First-principles data

transition state of the gas-phase ligand metathesis of BCl(CH2CH3)2 with Zn(C2H5)2 yielding B(CH2CH3)3 and Zn(C2H5)Cl, singlet PES / ωB97X-D3(BJ) / d(B–Cl) of the breaking bond 1.88 Å / breaking-bond B-Cl MBO 0.96 / d(Zn–C) of the breaking bond 2.02 Å / breaking-bond Zn-C MBO 0.81 / B···C separation in the nascent bond 2.39 Å / MBO(B···C) for the bond being formed 0.22
the gas-phase insertion BCl3 + SiHCl → BCl2SiHCl2 / ωB97X-D3(BJ) / boron–chlorine distance across the broken bond in the product 3.33 Å / Mayer bond order of the broken B-Cl bond in the product 0.02 / length of the newly formed B–Si bond in the product 2.01 Å / Mayer bond order (MBO) of the newly formed B–Si bond in the product 0.89 / length of the newly formed Si–Cl bond in the product 2.04 Å / Mayer bond order (MBO) of the newly formed Si–Cl bond in the product 1.18
the reactant complex of the gas-phase ligand exchange ScCl3 + BBr3 → ScBrCl2 + BBr2Cl, singlet / ωB97X-D3(BJ) / r(B–Cl) for the bond made in the reaction 3.21 Å / Mayer bond order (MBO) of the B–Cl bond created during the reaction 0.06
transition state of the gas-phase ligand metathesis of GeCl4 with BBr3 yielding GeBrCl3 and BBr2Cl, singlet PES / ωB97X-D3(BJ) / B···Cl separation in the nascent bond 1.94 Å / MBO(B···Cl) for the bond being formed 0.85